Computed values

[HSE06] Ti3C2Ge (No. 194), -1.6% biaxial strain in the (0001) plane: calculated band gap = 0.00 eV; vs measured: unstrained Ti3C2Ge (MAX phase, P63/mmc): band gap = 0 eV (a metal, no gap)